Q: What does r2SCAN+U give for RbCe2Br8 (rubidium cerium bromide) (P-1, triclinic)?
A: The E_form is -1.97 eV per atom.

Q: What does r2SCAN give for La2Ni4ZnSn3 intermetallic (P-4m2, tetragonal)?
A: The interband contribution to ε2 at 0.5 eV is 70, the interband contribution to ε2 at 0.75 eV is 32, the interband contribution to ε2 at 1 eV is 22, the interband contribution to ε2 at 1.25 eV is 19, the interband contribution to ε2 at 1.5 eV is 19 and the interband contribution to ε2 at 2 eV is 12.

Task: estimate the r2SCAN result for RbAlAs2O7 (P-1, triclinic).
Answer: splitting of the top two valence bands 0.13 eV

Task: estimate the r2SCAN result for Sr2Pd4InSn intermetallic (P-3m1, trigonal).
Answer: reflectance at 450 nm 39 %, reflectance at 550 nm 52 %, reflectance at 633 nm 54 % and reflectance at 650 nm 56 %

Q: What does r2SCAN give for SrCa2Cu2Si2 (strontium calcium copper silicide) (R-3m, rhombohedral)?
A: The ωp is 2.63 eV, the Fermi-surface rms average of vF is 4.30 ×10⁵ m/s, the resistivity–mean free path product (ρλ) is 32.5 ×10⁻¹⁶ Ω m², the smallest intraband plasma frequency is 1.63 eV, the maximum Drude plasma frequency is 3.01 eV and the ρλ product along the best axis is 25.3 ×10⁻¹⁶ Ω m².

Q: What does HSE06 give for SrSnB2S6 (R-3, rhombohedral)?
A: The theoretical smallest direct band-gap energy Eg,dir is 2.18 eV, the bandgap calculated with spin–orbit coupling (SOC) is 2.01 eV and the theoretical lowest direct bandgap including spin-orbit interaction is 2.17 eV.

Task: estimate the r2SCAN result for MoNiPt2 intermetallic (Pmmn, orthorhombic).
Answer: ωp 3.68 eV, Fermi-surface rms average of vF 2.71 ×10⁵ m/s, resistivity–mean free path product (ρλ) 11.6 ×10⁻¹⁶ Ω m², smallest intraband plasma frequency 2.35 eV, maximum Drude plasma frequency 5.07 eV and ρλ product along the best axis 6.26 ×10⁻¹⁶ Ω m²

Q: What does r2SCAN+SOC give for K3GeF7 (P4/mbm)?
A: The bandgap (r2SCAN, SOC included) is 5.83 eV.

Q: What does r2SCAN give for ZrFe4B4 (zirconium iron boride) (P4_2/nmc, tetragonal)?
A: The average volume of zirconium atoms by Bader partitioning is 12.0 Å3, the average volume of iron atoms by Bader partitioning is 9.9 Å3 and the average volume of boron atoms by Bader partitioning is 8.1 Å3.

Q: What does HSE06 give for GdHS (P6_3/mmc, hexagonal)?
A: The theoretical energy band gap is 2.86 eV.

Task: estimate the r2SCAN result for Co12Ni17 intermetallic (I-43m, cubic).
Answer: density of electronic states at εF 0.79 per eV per atom

Q: What does r2SCAN+rVV10 give for copper(II) iodate (P2_1/m, monoclinic)?
A: The magnetic moment is 0.11 Bohr magnetons per atom.

Task: estimate the r2SCAN result for MgAg5 intermetallic (Cmmm, orthorhombic).
Answer: interband contribution to ε2 at 3 eV 3.8 and interband contribution to ε2 at 5 eV 3.7

Q: What does r2SCAN give for Sc6AgAu5 intermetallic (Cmmm, orthorhombic)?
A: The ωp is 4.44 eV, the Fermi-surface rms average of vF is 4.90 ×10⁵ m/s, the resistivity–mean free path product (ρλ) is 13.0 ×10⁻¹⁶ Ω m², the smallest intraband plasma frequency is 4.07 eV, the maximum Drude plasma frequency is 4.94 eV and the ρλ product along the best axis is 11.2 ×10⁻¹⁶ Ω m².

Q: What does r2SCAN give for Na2BaThF8 (sodium barium thorium fluoride) (C2, monoclinic)?
A: The electron effective mass is 0.75 m0.

Task: estimate the r2SCAN result for MnAg5Au6 intermetallic (Immm, orthorhombic).
Answer: bandgap calculated with spin–orbit coupling (SOC) 0.00 eV